With r²SCAN ΔSCF on r²SCAN+rVV10 geometries, we obtain for a C atom (bonded to 3 H and Si; C-Si 1.85 Å) of intact adsorbed SiMe2(NMe2)2 on pristine bixbyite-type In2O3(111) (at a coverage of 0.56/nm²) (remark: its lab check passed, but had no case like this) a binding energy Eb of the carbon 1s level with respect to the vacuum level of the surface without adsorbates (calibrated to one measured line) of 289.63 eV.